Computed values

Q: What does PBEsol ΔSCF on r2SCAN+rVV10 geometries give for a Pt atom (bonded to 4 C, and to 4 W of the surface) of intact adsorbed Pt(MeCp)Me3 on clean W(110) surface (at a coverage of 0.88/nm²) (remark: not checked against measurements; partly dissociated, with a bond stretched by over 18%; at best metastable, as a reacted form is lower; less sure for a transition metal in a compound)?
A: The core-level Pt 4f7/2 binding-energy shift (relative to Pt bonded to 8 C in gaseous Pt(MeCp)Me3, after adding the adsorbate-free surface's work function) is -0.99 eV.